[HSE06] cubic Rb2KFeF6 (space group Fm-3m, No. 225): electronic part of the relative permittivity (ε_el) = 2.08, n = 1.44, Δn = 0.000, sub-bandgap reflectance = 0.033, electronic polarisability = 11.0 Å³ per formula unit
[HSE06] Mn(HSO4)2 (space group P21/c): electronic part of the relative permittivity (ε_el) = 2.35, n = 1.53, Δn = 0.052, sub-bandgap reflectance = 0.044, electronic polarisability = 11.7 Å³ per formula unit
[HSE06] cubic Cs2KYF6 (space group Fm-3m, No. 225): electronic part of the relative permittivity (ε_el) = 2.09, n = 1.44, Δn = 0.000, sub-bandgap reflectance = 0.033, electronic polarisability = 13.3 Å³ per formula unit
[r2SCAN+U+rVV10 and HSE06] orthorhombic CrOCl (space group Pmmn, No. 59): electronic part of the relative permittivity (ε_el) = 4.04, lattice contribution to the permittivity ε_latt = 2.56, n = 2.01, Δn = 0.289, sub-bandgap reflectance = 0.113, electronic polarisability = 5.70 Å³ per formula unit